DFT results

[DFT (r2SCAN)] SrMg2 (Imma): unscreened free-electron (Drude) plasma energy = 4.15 eV, lowest principal unscreened plasma frequency = 3.93 eV, position of the lowest plasmon resonance = 9.33 eV, quasi-static Q_LSPR (−ε1/ε2) at 633 nm = 1.9, solar-weighted absorptance of an optically thick sample = 24 %, VLT (10 nm film) = 45 %
[DFT (r2SCAN)] CaAgO2 (Cmme): unscreened free-electron (Drude) plasma energy = 2.92 eV, lowest principal unscreened plasma frequency = 1.22 eV, quasi-static Q_LSPR (−ε1/ε2) at 633 nm = 0.12, solar-weighted absorptance of an optically thick sample = 56 %, VLT (10 nm film) = 62 %, average imaginary part of the interband relative permittivity (800–2500 nm) = 4.6